Computed values

Compound; Symmetry; Case; Functional; Remark; Mean tensile surface stress (τ11 + τ22)/2 [N/m]
(010) TiHfN surface; Cmmm, orthorhombic; terminated by Hf over Ti2N2; r²SCAN; -; 2.0
(100) NiYb surface; Pnma, orthorhombic; terminated by Yb over Ni; r²SCAN; -; 1.4
(110) trivanadium tetrasulfide surface; C2/m, monoclinic; terminated by S over V, S, V, S and V; r²SCAN; -; 0.3
(111) L12 AlZr3 surface; -; terminated by AlZr3 over AlZr3; r²SCAN; -; 1.1
(102) Sn3Sr4O10 surface; I4/mmm, tetragonal; terminated by SnO2 over SrO, SrO, SnO2 and SrO; r²SCAN; -; 0.3
(10-11) Al2GdSi2 surface; P-3m1, trigonal; terminated by Al over Si; r²SCAN; -; 0.1
(011) ZnRh2V surface; Pmmm, orthorhombic; terminated by 2 Rh over VZn; r²SCAN; -; 1.9
ZrVSi; P4/nmm; (101) surface, ending in half a plane of Si over V; r²SCAN; -; 1.6
LaIrSiP; P4/nmm; (113) surface, ending in P (out of LaP) over La (out of LaP) and Si; r²SCAN; -; 0.0
TlNdP2S7; P21/c; (100) surface, ending in Tl over 2 S; r²SCAN+rVV10; 4f levels left out; 0.1
(010) Cu2CaO4 surface; Pmna, orthorhombic; terminated by a half layer of O over Cu; r²SCAN; -; -2.4
La3Cu2Al3; Cmcm; (010) surface, ending in La over 2 La; r²SCAN; -; 1.3
(100) Ti5GeSb2 surface; I4/mcm, tetragonal; terminated by Ti over Sb; r²SCAN; -; 1.4
(100) rocksalt titanium monocarbide surface; Fm-3m, cubic; terminated by TiC over TiC; r²SCAN; -; 3.8
Sc4BS3; Cmmm; (110) surface, ending in half a plane of S over 2 Sc; r²SCAN; -; -0.2
(10-10) 6H-zinc(II) selenide surface; P63mc, hexagonal; terminated by ZnSe over ZnSe; r²SCAN; -; -0.1